Calculated properties

Compound; System; Method; Remark; Result
model of the native oxide film on cobalt, wurtzite CoO(0001) with bridging OH at a surface density of 5.7 nm⁻²; "reaction C4H12NOSi* + H2 → C4H13NOSi + H* at a full inhibitor layer of bis(dimethylamino)dimethylsilane (bound by SiMe2(NMe2)2 + H* → SiC4H12N* + C2H7N; 2.8 per nm²), 1.40 nm² surface unit cell"; r²SCAN+rVV10; -; partial charge of the reacting O atom at the transition state from Bader analysis -1.48 e
hydroxylated monoclinic HfO2(-111) surface with 2.3 terminal and 2.3 bridging OH groups per nm²; reaction O-H* + Ru(dmbd)(CO)3 → O-Ru(CO)3(dmbd·H)* (Ru(dmbd)(CO)3 = tricarbonyl(2,3-dimethylbutadiene)ruthenium), 1.31 nm² surface unit cell; r²SCAN+rVV10; -; "partial charge of the reacting O atom at the transition state from Bader analysis -1.29 e; partial charge of the reacting H atom at the transition state from Bader analysis 0.09 e; partial charge of the reacting Ru atom at the transition state from Bader analysis 0.98 e; partial charge of the reacting C atom at the transition state from Bader analysis -0.11 e"
pristine Mo(110); "reaction [C4H7O]* + MoF6 → F* + [C4H7O]MoF5* at a full inhibitor layer of butanal (bound by butanal → C4H7O* + ½ H2; 5.9 per nm²), 1.54 nm² surface unit cell"; r²SCAN+rVV10; other bonds change too; "partial charge of the reacting O atom at the transition state from Bader analysis -1.17 e; partial charge of the reacting F atom at the transition state from Bader analysis -0.73 e"
non-crystalline SiO2 with 4.1 surface OH groups per square nanometer; "reaction O-H* + Mo(MeCp)(CO)2(NO) → O-Mo(CO)2(NO)* + MeCpH (Mo(MeCp)(CO)2(NO) = dicarbonyl(methylcyclopentadienyl)(nitrosyl)molybdenum) at a full inhibitor layer of acetic acid (bound by AcOH + OH* → C2H3O2* + H2O; 3.4 per nm²), less one molecule per cell,, 1.45 nm² surface unit cell"; r²SCAN+rVV10; "an unconfirmed saddle; one patch of a glass that a learned potential made; the slab has a lower form"; "partial charge of the reacting O atom at the transition state from Bader analysis -1.48 e; partial charge of the reacting H atom at the transition state from Bader analysis 0.61 e; partial charge of the reacting Mo atom at the transition state from Bader analysis 1.67 e; partial charge of the reacting C atom at the transition state from Bader analysis -0.17 e"
native oxide of tungsten, modeled as amorphous WO3 with 4.1 OH per nm²; reaction Mo(cht)(CO)3 → Mo(cht)(CO)2* + CO (Mo(cht)(CO)3 = tricarbonyl(cycloheptatriene)molybdenum), 1.46 nm² surface unit cell; r²SCAN+rVV10; "a structure isn't fully relaxed; one patch of a glass that a learned potential made"; "partial charge of the reacting O atom at the transition state from Bader analysis -1.21 e; partial charge of the reacting Mo atom at the transition state from Bader analysis 1.43 e; partial charge of the reacting C atom at the transition state from Bader analysis 1.10 e"
hydroxylated monoclinic ZrO2(-111), with 4.5 bridging OH per nm², carrying the product of Ru(chd)(CO)3 → Ru(chd)(CO)2* + CO; reaction Ru(chd)(CO)2* + H2 → Ru(chd)(CO)2(H2) (which leaves the surface), 1.33 nm² surface unit cell; r²SCAN+rVV10; -; "partial charge of the reacting O atom at the transition state from Bader analysis -1.26 e; partial charge of the reacting Ru atom at the transition state from Bader analysis 0.82 e"
Cu2O(100) with 5.6 bridging OH per 100 Å² (model for the native oxide on copper); "reaction O-H* + HfCl4 → O-HfCl3* + HCl at a full inhibitor layer of acetylacetone (enol) (bound by Hacac + OH* → C5H7O2* + H2O; 2.8 per nm²), less one molecule per cell,, 1.43 nm² surface unit cell"; r²SCAN+rVV10; the inhibitors move aside, over an unknown barrier; "partial charge of the reacting O atom at the transition state from Bader analysis -1.23 e; partial charge of the reacting H atom at the transition state from Bader analysis 0.44 e; partial charge of the reacting Hf atom at the transition state from Bader analysis 2.53 e; partial charge of the reacting Cl atom at the transition state from Bader analysis -0.53 e"
bare W(110); "reaction [C2H3O2]* + WF6 → F* + [C2H3O2]WF5* at a full inhibitor layer of acetic acid (bound by AcOH → C2H3O2* + ½ H2; 7.4 per nm²), 1.48 nm² cell"; r²SCAN+rVV10; its electronic state is in doubt; "partial charge of the reacting O atom at the transition state from Bader analysis -1.19 e; partial charge of the reacting F atom at the transition state from Bader analysis -0.73 e"